Simulation summary

C1 Ni1 Ta4 [P4/mcc] by a sum over the Fermi surface (r²SCAN on LDA's structure, without spin-orbit coupling) -> ⟨ħω_p⟩ 3.39 eV, minimum plasma energy ħω_p over all directions 2.91 eV, largest principal value of the plasma frequency tensor 4.20 eV, square root of the Fermi-surface average of v_F² 3.25 10⁵ m/s, ρλ product 15.2 10⁻¹⁶ Ω m², ρλ along the best axis 10.8 10⁻¹⁶ Ω m²
DyZnSn [P63/mmc] by GGA-PBEsol -> direction-averaged CLTE (PBEsol, full QHA, T = 300 K) 13.4 10⁻⁶/K, fraction of the positive expansion contribution compensated by NTE modes (mode Grüneisen parameter γi < 0) at 300 K, calculated with PBEsol 0.0 %
Si(CN2)2 [P-4] by r²SCAN+rVV10 -> density ρ 1.51 g cm⁻³, decomposition energy (negative if stable) 256 meV atom⁻¹, atomisation energy per atom 5.84 eV atom⁻¹
S1 Se1 Ta1 [P6₃mc] by r²SCAN -> ΔHf -1.06 eV atom⁻¹